DFT results

RuRhPtAl (No. 216) was studied in DFT-PBEsol, where its density equals 12.58 g/cm³, its mean distance to the nearest neighbour equals 2.634 Å, its lattice constant a equals 6.082 Å and its mean distance from the Rh site to its 8 nearest neighbours equals 2.634 Å.
Within rev-vdW-DF2, Li4NI (P4/nmm) is found to have a density of 2.170 g/cm³, a mean distance to the nearest neighbour of 1.979 Å, a lattice constant a of 8.105 Å and a mean distance from the Li site to its first shell of neighbours of 1.817 Å.